monoclinic HfO2(-111) hydroxylated to 2.3 OH/nm² at terminal sites and 2.3 OH/nm² at bridging sites, reaction Hf(NMe2)4 → Hf(NMe2)3* + NMe2* (Hf(NMe2)4 = tetrakis(dimethylamido)hafnium) at a full inhibitor layer of aniline (bound by aniline + OH* → C6H6N* + H2O; 4.6 per nm²), 1.31 nm² supercell, gas pressure 10 Pa by transition-state theory on rev-vdW-DF2//r2SCAN+rVV10 (remark: not checked against measurements; from a constrained structure, not a true saddle; the inhibitors move aside, over an unknown barrier; with estimated vibrations) => log10 of the forward rate constant from the adsorbed state (s⁻¹) at 250 °C -112.0